At the HSE level, a neutral Mn vacancy in a sheet of CdMn2Br6 (36-atom cell) shows a CBM depth below vacuum of 6.56 eV.
According to MGGAC, a two-dimensional structure of CdAt2 (R-3m, no. 166) (1 layer) has a CBM depth below vacuum of 3.50 eV.
At the r²SCAN level, Mg3Hf2TiN6 (100) (C2/m, no. 12) (6.6 Å film) shows a CBM depth below vacuum of 2.90 eV.
According to r2SCAN+D3(BJ)-ATM, the (100) surface of AgCuS (Pnma) (11.9 Å film) has a CBM depth below vacuum of 2.96 eV.
According to GGA-PBEsol, HgZn2S3 (11-20) (P3m1, no. 156) (9.7 Å film) has a CBM depth below vacuum of 4.33 eV.
At the HSE12+SOC level, Hf2VN3 (10-10) (P-3m1, no. 164) (10.8 Å film) (remark: doubtful) shows a CBM depth below vacuum of 3.44 eV.
According to r²SCAN, BaAuSbTe3 (010) (P2_1/m, no. 11) (11.1 Å film) has a CBM depth below vacuum of 3.56 eV.
At the r2SCAN+D3(BJ) level, the (100) surface of Ba2ThAg2Se5 (C2/m) (19.0 Å film) shows a CBM depth below vacuum of 3.04 eV.
According to GGA-PBEsol, CaTlSbCl6 (11-20) (P312, no. 149) (14.0 Å film) has a CBM depth below vacuum of 3.65 eV.
According to mTASK, a sheet of Bi5SbSe3Te6 (remark: doubtful) has a CBM depth below vacuum of 4.04 eV.
At the HISS level, Ba2AuN (11-20) (R3m, no. 160) (4.0 Å film) shows a CBM depth below vacuum of 1.41 eV.
According to optPBE-vdW, the (100) surface of Mg2MnSe3 (Imm2) (4.2 Å film) (remark: not the ground state) has a CBM depth below vacuum of 4.28 eV.